When hexagonal Na2Cs4AsP in P-6m2, hexagonal is calculated with PET-OMat-S+D3(BJ) (machine-learned potential), the Hill shear modulus is 7.51 GPa, the isotropic Young's modulus in the Voigt–Reuss–Hill (VRH) scheme is 18.47 GPa, the elastic modulus C11 is 28.75 GPa, the elastic modulus C12 is 10.32 GPa, the elastic modulus C13 is 8.37 GPa and the elastic modulus C33 is 9.44 GPa.
When trigonal In3PAsSb in P3m1, trigonal is calculated with DFT-LDA, the Hill shear modulus is 25.48 GPa, the isotropic Young's modulus in the Voigt–Reuss–Hill (VRH) scheme is 66.64 GPa, the elastic modulus C11 is 95.09 GPa, the elastic modulus C12 is 42.59 GPa, the elastic modulus C13 is 33.95 GPa and the elastic modulus C33 is 108.4 GPa.
We ran PET-OMat-S (machine-learned potential) on orthorhombic Pd3Ca2 in Immm, orthorhombic and found that its Hill shear modulus is 23.55 GPa, its isotropic Young's modulus in the Voigt–Reuss–Hill (VRH) scheme is 63.57 GPa, its ν_H is 0.349, its v_L (polycrystal) is 4.068 km/s, its polycrystalline shear wave velocity is 1.957 km/s and its θ_D from the mean sound velocity is 235.3 K.
We ran PET-MAD-S 1.6 (machine-learned potential) on tetragonal Lu2Ba3O6 in I4/mmm, tetragonal and found that its Hill shear modulus is 40.17 GPa, its isotropic Young's modulus in the Voigt–Reuss–Hill (VRH) scheme is 104.9 GPa, its elastic modulus C11 is 132.9 GPa, its elastic modulus C12 is 87.28 GPa, its elastic modulus C13 is 56.16 GPa and its elastic modulus C33 is 148.6 GPa.